DFT results

- MoAg (Cmmm), +2.4% strain applied along the [100] axis: r2SCAN mean density of states in a window of roughly ±0.2 eV centred on EF 0.648 states/eV per atom, Fermi velocity averaged over the Fermi surface 6.148 10⁵ m/s
- MoReTe₄ (P6̄m2): r2SCAN mean density of states in a window of roughly ±0.2 eV centred on EF 0.327 states/eV per atom, spin polarization ratio near the Fermi energy 79.42 %, largest on-site spin moment 1.010 μ_B
- L10 NiFe (P4/mmm): WC mean density of states in a window of roughly ±0.2 eV centred on EF 0.624 states/eV per atom, Fermi velocity averaged over the Fermi surface 4.755 10⁵ m/s, spin polarization ratio near the Fermi energy -38.14 %, largest on-site spin moment 2.600 μ_B; vs observed: Fe0.5Ni0.5 (alloy, Fm-3m): ordered moment = 2.54 μB (single crystal, for Fe, 300 K, disordered, neutron scattering)
- TiNbN₂ (P4/mmm): r2SCAN mean density of states in a window of roughly ±0.2 eV centred on EF 0.421 states/eV per atom, Fermi velocity averaged over the Fermi surface 8.550 10⁵ m/s
- Ta₃W₄Ag (Pm), -0.5% strain applied along the [010] axis: PBE mean density of states in a window of roughly ±0.2 eV centred on EF 0.724 states/eV per atom, strain energy Es 0.317 meV per atom, uniaxial stress (tension positive) -1.040 GPa
- titanium(IV) selenide, two-dimensional crystal: WC mean density of states in a window of roughly ±0.2 eV centred on EF 0.274 states/eV per atom, mean in-plane stiffness (2D Young's modulus) 64.27 N/m
- Mg₃Cu₅ (C222), +1% strain applied along the [001] axis: PBEsol mean density of states in a window of roughly ±0.2 eV centred on EF 0.312 states/eV per atom, strain energy Es 0.246 meV per atom, uniaxial stress (tension positive) 0.777 GPa
- tetranickel nitride (P4̄3m): revTPSS mean density of states in a window of roughly ±0.2 eV centred on EF 0.921 states/eV per atom
- TiWC (P3m1): PBE mean density of states in a window of roughly ±0.2 eV centred on EF 0.325 states/eV per atom, Fermi velocity averaged over the Fermi surface 2.153 10⁵ m/s
- zinc-blende NbN (F-43m): RPBE mean density of states in a window of roughly ±0.2 eV centred on EF 0.731 states/eV per atom, Fermi velocity averaged over the Fermi surface 3.559 10⁵ m/s, energy difference ΔE with respect to the wurtzite phase 37.93 meV per atom
- bcc platinum: PBE mean density of states in a window of roughly ±0.2 eV centred on EF 1.015 states/eV per atom, Fermi velocity averaged over the Fermi surface 6.528 10⁵ m/s, structural energy difference ΔE relative to the fcc phase 105.1 meV per atom
- BeAl (P6̄m2), under 2 GPa: LDA mean density of states in a window of roughly ±0.2 eV centred on EF 0.392 states/eV per atom, Fermi velocity averaged over the Fermi surface 11.32 10⁵ m/s
- Nb₂Cr₂CN (P4mm): PBEsol mean density of states in a window of roughly ±0.2 eV centred on EF 0.430 states/eV per atom, direction-averaged Drude plasma frequency 5.334 eV, Drude plasma frequency for light polarized in the basal plane 6.085 eV, ħω_p,c 3.360 eV, mean ρ0 × λ over crystal directions 10.03 10⁻¹⁶ Ω m², basal-plane ρλ 7.888 10⁻¹⁶ Ω m²
- CoNi2Ge6 (I4/mmm): MS2 mean density of states in a window of roughly ±0.2 eV centred on EF 0.297 states/eV per atom
- PtNi3SiGe3 (Pm), +1.6% biaxial strain in the (001) plane, other dimensions held: PBE mean density of states in a window of roughly ±0.2 eV centred on EF 0.314 states/eV per atom, strain energy Es 7.455 meV per atom, half-trace of the in-plane stress tensor (compression negative) 4.978 GPa
- ZrNiSi₂ (Pmn2₁): WC mean density of states in a window of roughly ±0.2 eV centred on EF 0.283 states/eV per atom
- Ti₃MoIrCu₅ (Amm2), under 8 GPa: LDA mean density of states in a window of roughly ±0.2 eV centred on EF 0.729 states/eV per atom
- ZrMoN₂ (P3̄m1), -1% strain applied along the [11̄00] axis: LDA mean density of states in a window of roughly ±0.2 eV centred on EF 0.310 states/eV per atom, Fermi velocity averaged over the Fermi surface 3.647 10⁵ m/s, strain energy Es 1.312 meV per atom, uniaxial stress (tension positive) -3.932 GPa
- TaMoSe₂Te₂ (P3m1): PBE mean density of states in a window of roughly ±0.2 eV centred on EF 0.500 states/eV per atom
- ordered ZrNiGe₁.₅Si₀.₅ (Pm), sheared by +1.8% between the [100] and [010] axes: LDA mean density of states in a window of roughly ±0.2 eV centred on EF 0.313 states/eV per atom, strain energy Es 0.689 meV per atom, stress in shear 0.826 GPa
- InBP₂ (P3m1), using the GaBP₂ cell parameters: PBE mean density of states in a window of roughly ±0.2 eV centred on EF 0.161 states/eV per atom, Fermi velocity averaged over the Fermi surface 3.426 10⁵ m/s
- W4MoN5 (Cm), at 12 GPa: LAK mean density of states in a window of roughly ±0.2 eV centred on EF 0.488 states/eV per atom
- Mg₃AsBi (Cmme), under 2 GPa: r²SCAN+D3(BJ) mean density of states in a window of roughly ±0.2 eV centred on EF 0.231 states/eV per atom
- rutile vanadium(IV) oxide (P4₂/mnm): PBE mean density of states in a window of roughly ±0.2 eV centred on EF 0.461 states/eV per atom, spin polarization ratio near the Fermi energy 97.66 %, largest on-site spin moment 1.181 μ_B